Within PBEsol ΔSCF on r²SCAN+rVV10 geometries, a surface Cu atom (bonded to O, and to N of the adsorbate; 0.4 Å below the adsorbate-free surface's top heavy atom) beside reacted SiH2(NEt2)2 (split into C8H21N2Si (on Cu and O) and H (on Cu)) on clean (111) surface of Cu2O (areal coverage of 0.81 per square nanometer) (remark: its lab check passed, but had no case like this; another termination may be more stable; the surface is metastable, as it has a lower form; includes a rearrangement of the slab; other products may be lower; less sure for a transition metal in a compound) is found to have a core-level Cu 2p3/2 binding-energy shift (relative to the substrate's own line) of 0.60 eV.